Calculated properties

Within r²SCAN+rVV10, single V atom on freestanding 1T-ZrS2 monolayer with one S vacancy in the top S layer (adatom binding site reached from the lower side) (remark: the spin state depends on the k-mesh) is found to have a Hirshfeld moment of V of 1.03 μB and a net spin moment of 1 μB.

Within r²SCAN+rVV10, isolated V atom on substrate-free 1T-HfS2 single layer with a cross-layer S vacancy pair on nearest-neighbour top and bottom sites (saddle-point geometry for through-sheet diffusion) (remark: the spin state depends on the k-mesh) is found to have a Hirshfeld moment of V of 2.85 μB and a net spin moment of 3 μB.